First-principles data

crystal & space group & system & method & remark & result \\
\hline
tetragonal HfNbMn2 intermetallic & P4/mmm & - & r2SCAN with spin–orbit coupling & - & orbital moments (spins along c, Mn) -0.013 μB \\
orthorhombic MoCo2Ir intermetallic & Cmcm & - & r²SCAN & - & field gradient Vzz (Ir) -3.73 ×10²¹ V/m²; field gradient's asymmetry (Ir) 0.02; quadrupole coupling size (Ir) 73.5 MHz; highest NQR line (Ir) 36.8 MHz \\
Ta2Fe3Ir & P63/mmc & 193Ir Mössbauer spectrum & r²SCAN & - & quadrupole splitting (Ir) 0.41 mm/s; field gradient Vzz (Ir) 2.64 ×10²¹ V/m²; field gradient's asymmetry (Ir) 0.00 \\
Fe3Co & Cmcm & - & r2SCAN with spin–orbit coupling & - & magnetic anisotropy constant 0.017 MJ/m³; magnetic anisotropy energy 0.0012 meV per magnetic atom \\
Ba2MgAu & R3m & - & r2SCAN+rVV10 & - & resistivity times mean free path along worst axis 50.7 ×10⁻¹⁶ Ω m² \\
rhombohedral Hg2NiO6Po & R-3 & - & r2SCAN+U & - & field gradient Vzz (Hg) 37.9 ×10²¹ V/m²; field gradient's asymmetry (Hg) 0.02; quadrupole coupling size (Hg) 355 MHz; highest NQR line (Hg) 177 MHz \\
monoclinic Pb3ZrTi2O9 (lead zirconium titanium oxide) & Cm & Nb_Zr, Δμ at the growth limit of lowest defect ΔH_f & r2SCAN with HSE06 band edges & further charges may be stable & formation energy with Fermi level at valence band top (charge +1) -2.13 eV; formation energy with Fermi level at valence band top (charge 0) 0.70 eV \\
tetragonal MoNi12Sb3 (molybdenum nickel antimonide) & P4/mmm & - & r2SCAN with spin–orbit coupling & - & magnetic anisotropy constant 0.054 MJ/m³; magnetic anisotropy energy 0.0095 meV per magnetic atom \\
triclinic C18H10FeN4 & P-1 & - & r2SCAN+rVV10 shifted to the HSE06 gap & - & direct absorption at 589 nm 15 per μm \\
monoclinic La5NO2S4 & C2/m & O_N & r2SCAN with HSE06 band edges & further charges may be stable & transition level above valence band (+1/0) 2.23 eV \\
triclinic Cu2SSe3SnZn & P1 & - & r²SCAN & - & rms displacement at 298 K (Sn, a) 0.097 Å; rms displacement at 298 K (Sn, b) 0.097 Å; rms displacement at 298 K (Sn, c) 0.096 Å; rms displacement at 298 K (Se, a) 0.098 Å; rms displacement at 298 K (Se, b) 0.100 Å; rms displacement at 298 K (Se, c) 0.101 Å \\
trigonal CuScS2 (copper scandium sulfide) & P3m1 & vanadium dopant on a Sc site & DD-RSH-CAM & - & transition level above valence band (0/-1) 0.89 eV; transition level below conduction band (0/-1) 1.38 eV \\
rhombohedral Ba3Rh7Zn2 intermetallic & R-3m & - & r²SCAN & - & energy above hull 23 meV/atom \\
tetragonal O4SiZr & I4_1/amd & (La_Zr + La_Zr) complex & HSE06 & the host may rearrange around La_Zr–La_Zr(+2) & net spin moment (charge +2) 2 μB \\
Pt2NiAl & I4/mmm & - & r²SCAN & - & field gradient Vzz (Pt) 15.2 ×10²¹ V/m²; field gradient's asymmetry (Pt) 0.06 \\
MgCuP & P-62m & - & r²SCAN & - & field gradient's asymmetry (Mg) 0.04 \\
tetragonal AsCuSiZr & P4/nmm & - & r2SCAN with spin–orbit coupling & The undoped crystal's own electrons and holes change the coefficient by 10 μV/K or more up to 10²¹ per cm³ at 300 K, up to 10²¹ at 600 K and up to 10²¹ at 900 K, and the second set's often at heavier doping and lower temperature too. Those values, of which some even have their sign reversed, hang on the overlap, and on giving electrons and holes the same relaxation time. r2SCAN can close a real gap. HSE06 gives these bands no gap & undoped Seebeck coefficient (300 K) -6 μV/K \\
monoclinic V2IrGe (vanadium iridium germanide) & P2_1/m & 193Ir Mössbauer effect & r²SCAN & - & quadrupole splitting (Ir) -1.83 mm/s; field gradient Vzz (Ir) -11.9 ×10²¹ V/m²; field gradient's asymmetry (Ir) 0.04 \\
NaHgPO4 & Cmcm & at 300 K & r²SCAN & - & lattice thermal conductivity within one 100 nm grain (a) 1.6 W/(m K); lattice thermal conductivity within one 100 nm grain (c) 6.5 W/(m K) \\
rhombohedral B6C & R-3m & n-type carriers & HSE06 with spin–orbit coupling & - & Seebeck coefficient at 600 K (doping 1e+18 per cm³) -2 μV/K; Seebeck coefficient at 600 K (doping 1e+19 per cm³) -26 μV/K; Seebeck coefficient at 600 K (doping 1e+20 per cm³) -108 μV/K \\
CrMnAs & P-62m & - & r2SCAN with spin–orbit coupling & - & magnetic anisotropy constant 0.017 MJ/m³; magnetic anisotropy energy 0.0026 meV per magnetic atom \\
orthorhombic N7P4Rb & Pnma & - & r²SCAN & - & hole polaron mass 5.4 m_e \\
tetragonal Nb2AuSn intermetallic & I4/mmm & - & r²SCAN & - & field gradient Vzz (Au) -22.9 ×10²¹ V/m²; field gradient's asymmetry (Au) 0.00 \\
CuAuS & Cmcm & - & r2SCAN shifted to the HSE06 gap & - & direct absorption at 589 nm 8.8 per μm \\